Simulation summary

Calculations on an Ag-on-Ga antisite (Ag_Ga) in orthorhombic AGS with r2SCAN with HSE06 band edges yield a number of singly occupied orbitals in the 0 charge state of 2, a number of singly occupied orbitals in the -1 charge state of 1 and a number of singly occupied orbitals in the -2 charge state of 0.00.
Calculations on scheelite-type BiF4Li (112) (F termination above 2 F, from the bulk band edges) with DFT (r2SCAN) yield an electron affinity of 2.5 eV.
Calculations on AgSe2Y (110) (space group P-421m, no. 113) (half a layer of Ag termination above Se, from the bulk band edges) with hybrid DFT (HSE06) yield an electron affinity of 4.0 eV.
With r2SCAN with HSE06 band edges, we obtain for a F vacancy (V_F) in CaF6LiTm (space group P42nm, no. 102) (4c lattice site at (0.2, 0.2, 0.51) in reduced coordinates) (remark: further charges may be stable) a zero-phonon energy for hole capture at a centre of charge 0 of 7.59 eV, a lattice reorganization energy λ (h⁺ capture, initial q = 0) of 2.04 eV, an average phonon energy for hole capture in charge state 0 of 37 meV, a lower-bound estimate of the Huang–Rhys parameter S for hole trapping in charge state 0 of 54.9, a classical barrier for nonradiative hole capture in charge state 0 of 3.77 eV and a luminescence peak if a centre of charge 0 captures a hole radiatively of 5.55 eV.
With PBE0, we obtain for a vacancy–Si defect pair (V_Hf–Si_Hf) in m-hafnium dioxide (remark: Si_Hf–v_Hf(-4) may not be converged; Si_Hf–v_Hf can rearrange into a lower defect) a (-3/-4) transition level above the valence band of 2.18 eV.
Calculations on a Li-on-Pr antisite (Li_Pr) in LiO2Pr (space group P21/c, no. 14) with hybrid DFT (HSE06) (remark: further charges may be stable; 4f levels left out) yield a (0/-2) transition level above the valence band of 1.00 eV and a (0/-2) transition level below the conduction band of 3.95 eV.
Calculations on vacancy-mediated N diffusion on the C sublattice in 3C-carborundum (+2 charge state, unpaired electrons: 1) with RPA+ on r2SCAN's orbitals (remark: r2SCAN's own value at that k-point differs by 0.37 eV from that with the cell's usual sampling, so the defect's levels disperse or its state differs; The program warned of lost_moment; this method missed its lab check) yield an E_mig for diffusion in three dimensions of 4.40 eV.
Calculations on Cl incorporated on the O sublattice (Cl_O) in O8Sn3Ti (space group Immm, no. 71) (8m site at (0.24, 0, 0.19)) with r2SCAN with HSE06 band edges (remark: further charges may be stable) yield a number of singly occupied orbitals in the +1 charge state of 0.00 and a number of singly occupied orbitals in the 0 charge state of 1.